DFT results

Task: estimate the r2SCAN meta-GGA result for SnRhRuMg in F-43m.
Answer: interband ε2 (0.5 eV) 21, interband ε2 (0.75 eV) 11, interband ε2 (1 eV) 8.6, interband ε2 (1.25 eV) 8.9, interband ε2 (1.5 eV) 13 and interband ε2 (2 eV) 16

Q: What does r2SCAN+U give for PuFrSbO6 in Imma?
A: The energy above hull is 52 meV/atom and the density is 7.42 g/cm³.